Simulation summary

When H3 Rb1 Te1 (No. 58) is calculated with r2SCAN+SOC, the r2SCAN gap with SOC is 0.71 eV. We ran r2SCAN meta-GGA on CaPbGeO5 (C2/c) and found that its m_e* is 0.40 m_0. When Cl6 Cs2 Na1 Zr1 (No. 225) is calculated with r2SCAN+rVV10, the net magnetic moment μ is 0.1 Bohr magnetons per atom. When Hf2Ni3Sn2 (R3m) is calculated with r2SCAN meta-GGA, the ρλ along the worst axis is 26.5 ×10⁻¹⁶ Ω m². When KGaCl4 (Pnma) is calculated with r2SCAN+rVV10, the effective mass of holes in the b direction is 2.1 m_0, the hole effective mass along [001] is 38 m_0 and the m_h* along a is 43 m_0. When Ir1 Sr3 Zn3 (No. 12) is calculated with r2SCAN meta-GGA, the mean Bader charge on strontium atoms is 1.27 e, the mean Bader charge on iridium atoms is -1.69 e and the mean Bader charge on zinc atoms is -0.71 e. We ran r2SCAN+rVV10 on Cd1 Li1 P1 Se4 (No. 82) and found that its energy separation between the two highest valence bands is 0.49 eV. We ran r2SCAN meta-GGA on Hf1 Mn1 Rh1 Zr1 (No. 99) and found that its cell volume per atom is 17 A^3/atom. When wurtzite-stannite Ag2HgSnS4 is calculated with r2SCAN+rVV10, the energy separation between the two highest valence bands is 0.09 eV. When Ir5 Mn1 Ru2 (No. 139) is calculated with r2SCAN meta-GGA, the E_f is -0.1 eV/atom. We ran r2SCAN meta-GGA on NaCa2HgF8 (Pmmm) and found that its electron effective mass for density of states calculations is 17 m_0, its effective density of states for electrons at T = 300 K is 1.8e+21 cm⁻³, its energy of the next same-spin conduction band above the lowest conduction band is 4.23 eV, its hole effective mass m_p* is 3.1 m_0, its valence-band density-of-states effective mass is 13 m_0 and its VB effective density of states at 300 K is 1.2e+21 cm⁻³. We ran r2SCAN meta-GGA on Te1 Y5 Zn2 (No. 140) and found that its bulk elastic modulus is 56 GPa. We ran r2SCAN meta-GGA on Bi2 In5 Sn4 (No. 12) and found that its ρλ along the worst axis is 17.6 ×10⁻¹⁶ Ω m². We ran r2SCAN meta-GGA on Bi3 Ca2 Pd5 (No. 36) and found that its mean Bader charge on calcium atoms is 1.41 e, its mean Bader charge on palladium atoms is -0.54 e and its mean Bader charge on bismuth atoms is -0.04 e. When Cl2 F4 Rb2 W1 (No. 12) is calculated with r2SCAN+U, the Néel point is 1.3 K, the magnetic ordering temperature in the mean-field approximation is 1.9 K, the Curie–Weiss θ is -1.3 K, the bandwidth of spin-wave excitations is 0.63 meV, the spin-wave velocity along the fastest direction is 0.39 km s⁻¹ and the min. magnon speed is 0.16 km s⁻¹. When MgCdTi2O6 (R3) is calculated with r2SCAN shifted to the HSE06 gap, the direct-transition absorption onset at α = 1 × 10⁴ cm⁻¹ is 5.02 eV, the theoretical blueshift of the absorption onset from the bandgap is 0.18 eV, the direct-transition absorption onset at α = 10 × 10⁴ cm⁻¹ is 5.17 eV, the optical absorption coefficient for vertical transitions at a wavelength of 589 nm is 0.00 per μm and the ideal solar conversion efficiency of a 0.5 micron thick PV cell without phonon-assisted absorption is 0.0 %. We ran r2SCAN meta-GGA on Ge3 La2 Rh4 Si1 (No. 115) and found that its shear modulus is 49.0 GPa, its tensile modulus is 132 GPa, its Poisson coefficient is 0.35, its ρ_calc is 8.46 g/cm³, its bulk modulus under hydrostatic loading is 142 GPa and its elastic anisotropy index Aᵁ is 0.14. When Pd2 Pt1 Sr4 (No. 166) is calculated with r2SCAN meta-GGA, the plasma energy is 2.51 eV, the √⟨v_F²⟩ is 4.25 ×10⁵ m/s, the ρ_0λ product is 35.4 ×10⁻¹⁶ Ω m², the smallest intraband plasma frequency is 2.49 eV, the maximum plasma frequency is 2.54 eV and the resistivity scaling figure of merit ρλ for the best axis is 34.4 ×10⁻¹⁶ Ω m². When Ca1 Cl6 Fe1 (No. 5) is calculated with r2SCAN+U+rVV10, the mean atoms-in-molecules (AIM) basin volume for Ca is 13.4 Å3, the mean atoms-in-molecules (AIM) basin volume for Fe is 9.3 Å3 and the mean atoms-in-molecules (AIM) basin volume for Cl is 29.8 Å3. When B6 Ir9 Y2 (No. 191) is calculated with r2SCAN meta-GGA, the real dielectric function ε_1(633 nm) is 6.2 and the optical dielectric constant (imaginary part, 633 nm) is 13. When hexagonal Laves phase CeOs2 is calculated with r2SCAN meta-GGA, the ρλ along the worst axis is 15.8 ×10⁻¹⁶ Ω m². When Cu1 Sn1 Ti1 Zn1 (No. 47) is calculated with r2SCAN meta-GGA, the cell volume per atom is 16 A^3/atom. We ran r2SCAN meta-GGA on In9 Sr3 Zn2 (No. 71) and found that its V_zz(Zn) is 1.77 ×10²¹ V/m², its EFG asymmetry parameter η at the Zn site is 0.03, its absolute value of eQV_zz/h at the zinc nucleus is 5.22 MHz and its highest NQR transition frequency for Zn is 1.57 MHz. We ran r2SCAN+rVV10 on C8H10Cl6Mo2O5S (No. 2) and found that its mean atoms-in-molecules (AIM) basin volume for Mo is 11.1 Å3, its mean atoms-in-molecules (AIM) basin volume for H is 6.3 Å3, its mean atoms-in-molecules (AIM) basin volume for C is 10.4 Å3, its mean atoms-in-molecules (AIM) basin volume for O is 15.7 Å3, its mean atoms-in-molecules (AIM) basin volume for S is 5.4 Å3 and its mean atoms-in-molecules (AIM) basin volume for Cl is 30.0 Å3. We ran r2SCAN+rVV10 on Sb1 Sc1 Te3 (No. 62) and found that its mean atoms-in-molecules (AIM) basin volume for Sc is 11.8 Å3, its mean atoms-in-molecules (AIM) basin volume for Sb is 28.8 Å3 and its mean atoms-in-molecules (AIM) basin volume for Te is 40.5 Å3. We ran r2SCAN meta-GGA on Au5 Y1 (No. 189) and found that its interband contribution to ε_2 at 3 eV is 11 and its interband contribution to ε_2 at 5 eV is 7.2. When Ir5 Ti1 V2 (No. 55) is calculated with r2SCAN meta-GGA, the N(E_F) is 0.68 per eV per atom. We ran r2SCAN+rVV10 on Sr2InSnN (P21/m) and found that its interband contribution to ε_2 at 0.5 eV is 0.00, its interband contribution to ε_2 at 0.75 eV is 0.06, its interband contribution to ε_2 at 1 eV is 0.58, its interband contribution to ε_2 at 1.25 eV is 10, its interband contribution to ε_2 at 1.5 eV is 13 and its interband contribution to ε_2 at 2 eV is 12. When Cd1 S5 Zn4 (No. 156) is calculated with r2SCAN meta-GGA, the m_e* is 0.28 m_0. When Br3 Fr1 Ni1 (No. 194) is calculated with r2SCAN+U+rVV10, the basal-plane hole effective mass is 2.5 m_0 and the hole effective mass along [001] is 3.8 m_0. We ran r2SCAN+rVV10 on Br2 Cl2 Rb2 Sn1 (No. 139) and found that its occupied Br 4p band center relative to the valence band maximum is -2.94 eV, its n(Cl 3p) per atom summed over filled states is 5.5 and its occupied Cl 3p band center relative to the valence band maximum is -4.35 eV. When Ag1 Br6 Cs1 Se1 (No. 149) is calculated with r2SCAN+rVV10, the distance between the nearest selenium and bromine atoms is 2.59 Å, the distance between the nearest silver and bromine atoms is 2.83 Å and the distance between the nearest cesium and bromine atoms is 3.55 Å.